Simulation summary

Formula & Space group & Theory & Lowest optical-branch frequency at the BZ center (negative for an imaginary mode) [cm⁻¹] \\
\hline
CaZn5P4 & P-3m1 & PET-OMat-S (machine-learned potential) & -28.95 \\
MgRhCuSn & F-43m & GGA-PBEsol & 104.1 \\